Calculated properties

Formula & System & Functional & Remark & ΔE$_{seg}$ from a substitutional site in bulk CuAl$_{2}$ (negative = attractive) [eV] \\
\hline
Zn substitution for Al at the (101)[010] symmetric tilt GB in CuAl$_{2}$ (θ phase) & segregation site: most compressed Al, boundary area per solute atom = 0.92 nm² & DFT-r2SCAN & not checked against measurements; a lower structure of the clean boundary exists & -0.22 \\